Calculated properties

| Formula | Space group | System | Theory | Result |
|---|---|---|---|---|
| YZnGa | Imm2, orthorhombic | under uniaxial strain of -1% in the [001] direction | PBEsol | distance from Y to its farthest first-shell neighbor 3.579 angstrom; strain averaged over the two transverse directions 0.249 % |
| Y3GaO6 | Cmc2_1, orthorhombic | (001)-plane biaxial strain: +2% | HSE06 | distance from Y to its farthest first-shell neighbor 2.652 angstrom; out-of-plane strain ε_⊥ for the (001) orientation -1.095 % |
| YScSe2O6F2 | Pm, monoclinic | (010)-plane biaxial strain: -0.8% | r²SCAN | distance from Y to its farthest first-shell neighbor 2.344 angstrom; out-of-plane strain ε_⊥ for the (010) orientation 0.243 % |
| YAgSSe | P21 | at 8 GPa | HSE06 | distance from Y to its farthest first-shell neighbor 2.804 angstrom; ΔV/V -10.16 % |
| Y6Ir3CoNi2Zn3 | Imm2, orthorhombic | under uniaxial strain of -1.5% in the [001] direction | r²SCAN | distance from Y to its farthest first-shell neighbor 3.556 angstrom |
| YScN2 | C2, monoclinic | (010)-plane biaxial strain: -1% | r²SCAN | distance from Y to its farthest first-shell neighbor 2.420 angstrom; out-of-plane strain ε_⊥ for the (010) orientation 0.505 % |
| YGe3 | Cmcm | - | r²SCAN | distance from Y to its farthest first-shell neighbor 3.256 angstrom |
| YLu2Sc3Pd6 | Immm, orthorhombic | under uniaxial strain of +0.5% in the [001] direction | r²SCAN | distance from Y to its farthest first-shell neighbor 2.969 angstrom; strain averaged over the two transverse directions -0.170 % |
| Y2Ni2Zn | Immm, orthorhombic | - | r²SCAN | distance from Y to its farthest first-shell neighbor 3.489 angstrom |
| YCu2BiO2Se2 | Cmm2, orthorhombic | at p = 5 GPa | r²SCAN | distance from Y to its farthest first-shell neighbor 2.261 angstrom; ΔV/V -4.954 % |
| Fr3YLu2S6 | C2/m, monoclinic | at p = 4 GPa | HSE06 | distance from Y to its farthest first-shell neighbor 2.724 angstrom; ΔV/V -7.324 % |
| YCoNi3Sn6 | Cm, monoclinic | (001)-plane biaxial strain: -3% | r²SCAN | distance from Y to its farthest first-shell neighbor 3.784 angstrom; out-of-plane strain ε_⊥ for the (001) orientation 4.942 % |